Calculated properties

## In2Se3Zr (P2_1/m, #11)
r2SCAN+rVV10 results
D_calc: 5.69 g/cc
decomposition energy (negative if stable): 39 meV/atom
cohesive energy Ec: 4.19 eV per atom

## CsO3P (Pnma, #62)
r²SCAN results
D_calc: 3.55 g/cc
decomposition energy (negative if stable): 13 meV/atom
cohesive energy Ec: 4.96 eV per atom

## Ag2Th (P6/mmm, #191)
r2SCAN+rVV10 results
D_calc: 11.02 g/cc
decomposition energy (negative if stable): -35 meV/atom
cohesive energy Ec: 4.38 eV per atom
density of states at the Fermi energy: 0.45 per eV per atom

## B2Co2Th (I4/mmm, #139)
r²SCAN results
D_calc: 9.80 g/cc
decomposition energy (negative if stable): -57 meV/atom
cohesive energy Ec: 6.03 eV per atom
density of states at the Fermi energy: 0.33 per eV per atom

## HfMoP (P-62m, #189)
r²SCAN results
D_calc: 10.83 g/cc
decomposition energy (negative if stable): -76 meV/atom
cohesive energy Ec: 6.16 eV per atom
density of states at the Fermi energy: 0.33 per eV per atom

## TaS2 (P-6m2)
rev-vdW-DF2 results
D_calc: 7.06 g/cc
decomposition energy (negative if stable): -6 meV/atom
density of states at the Fermi energy: 0.80 per eV per atom
expt.: TaS2 (β, hexagonal): density = 7.05 g/cm³

## Ca5P8 (C2/m, #12)
r²SCAN results
D_calc: 2.54 g/cc
decomposition energy (negative if stable): -43 meV/atom
cohesive energy Ec: 3.97 eV per atom

## C3N2Zr5 (R-3m, #166)
r²SCAN results
D_calc: 6.81 g/cc
decomposition energy (negative if stable): 8 meV/atom
cohesive energy Ec: 7.52 eV per atom
density of states at the Fermi energy: 0.21 per eV per atom

## AlPd2Pr (Pnma, #62)
r²SCAN results
D_calc: 8.07 g/cc
decomposition energy (negative if stable): -5 meV/atom
density of states at the Fermi energy: 0.48 per eV per atom

## Y3InO6 (Ibca)
r2SCAN+rVV10 results
D_calc: 5.51 g/cc
cohesive energy Ec: 6.66 eV per atom

## SrGa2O4 (P6322)
r2SCAN+rVV10 results
D_calc: 4.66 g/cc
decomposition energy (negative if stable): 96 meV/atom
cohesive energy Ec: 5.18 eV per atom

## AsNThZn (P4/nmm, #129), no spin
r²SCAN results
D_calc: 8.47 g/cc
cohesive energy Ec: 5.09 eV per atom

## BiCu72Si23 (P-6m2, #187)
r²SCAN results
D_calc: 7.95 g/cc
decomposition energy (negative if stable): 46 meV/atom
cohesive energy Ec: 4.09 eV per atom
density of states at the Fermi energy: 0.27 per eV per atom

## Cs3GaSe3 (P2_1/c, #14)
r²SCAN results
D_calc: 4.31 g/cc
decomposition energy (negative if stable): -19 meV/atom
cohesive energy Ec: 3.08 eV per atom

## ordered AlSb0.125P0.875 (F-43m, #216)
r²SCAN results
D_calc: 2.68 g/cc
decomposition energy (negative if stable): 42 meV/atom
cohesive energy Ec: 4.09 eV per atom

## GeO6SrTe (P312, #149)
r²SCAN results
D_calc: 5.24 g/cc
decomposition energy (negative if stable): -58 meV/atom
cohesive energy Ec: 4.75 eV per atom

## BiInO4 (P2/c, #13)
r2SCAN+rVV10 results
D_calc: 8.30 g/cc
decomposition energy (negative if stable): 19 meV/atom
cohesive energy Ec: 4.13 eV per atom

## O9Ti4Tl2 (C2/m, #12)
r²SCAN results
D_calc: 5.89 g/cc
decomposition energy (negative if stable): 1 meV/atom
cohesive energy Ec: 6.06 eV per atom

## Cd3CoSe16Zn12 (I-43m, #217)
r²SCAN results
D_calc: 5.35 g/cc
decomposition energy (negative if stable): 13 meV/atom
cohesive energy Ec: 2.85 eV per atom

## Hf3N2Ta (P6_3/mmc, #194)
r²SCAN results
D_calc: 14.05 g/cc
decomposition energy (negative if stable): 93 meV/atom
cohesive energy Ec: 7.40 eV per atom
density of states at the Fermi energy: 0.69 per eV per atom

## N36RhW18Zn17 (C2/m, #12)
r²SCAN results
D_calc: 11.74 g/cc
decomposition energy (negative if stable): 97 meV/atom
cohesive energy Ec: 5.19 eV per atom

## S2Ta3 (Aem2, #39)
r2SCAN+rVV10 results
D_calc: 11.13 g/cc
decomposition energy (negative if stable): -38 meV/atom
cohesive energy Ec: 7.13 eV per atom
density of states at the Fermi energy: 0.07 per eV per atom

## CrB-type NiPr
r²SCAN results
D_calc: 7.44 g/cc
decomposition energy (negative if stable): -12 meV/atom
density of states at the Fermi energy: 0.78 per eV per atom

## ordered CuGa0.5Al0.5Te2 (I-4, #82)
r2SCAN+rVV10 results
D_calc: 5.64 g/cc
decomposition energy (negative if stable): 1 meV/atom
cohesive energy Ec: 3.47 eV per atom

## OZr6 (P-31m, #162)
r²SCAN results
D_calc: 6.53 g/cc
decomposition energy (negative if stable): 15 meV/atom
cohesive energy Ec: 6.14 eV per atom
density of states at the Fermi energy: 0.57 per eV per atom

## PdPrSb2 (P4/nmm, #129)
r²SCAN results
D_calc: 8.05 g/cc
decomposition energy (negative if stable): 8 meV/atom
density of states at the Fermi energy: 0.61 per eV per atom

## GaK3Te3 (P2_1/c, #14)
r2SCAN+rVV10 results
D_calc: 3.67 g/cc
decomposition energy (negative if stable): 5 meV/atom
cohesive energy Ec: 2.93 eV per atom

## CuGa2Te4 (I-4)
r²SCAN results
D_calc: 5.77 g/cc
decomposition energy (negative if stable): 40 meV/atom
cohesive energy Ec: 2.97 eV per atom
density of states at the Fermi energy: 0.55 per eV per atom

## PtSbTe (P213)
r2SCAN+rVV10 results
D_calc: 10.40 g/cc
decomposition energy (negative if stable): 49 meV/atom
cohesive energy Ec: 4.24 eV per atom
density of states at the Fermi energy: 0.43 per eV per atom

## Pr2C2Te (C2/c)
r²SCAN results
D_calc: 6.22 g/cc
decomposition energy (negative if stable): -63 meV/atom
density of states at the Fermi energy: 0.24 per eV per atom

## Al2SbP (P-4m2)
r2SCAN+rVV10 results
D_calc: 3.50 g/cc
decomposition energy (negative if stable): 75 meV/atom
cohesive energy Ec: 3.87 eV per atom

## Ca3Co16LiO32 (P1, #1)
r2SCAN+U results
D_calc: 4.43 g/cc
decomposition energy (negative if stable): 72 meV/atom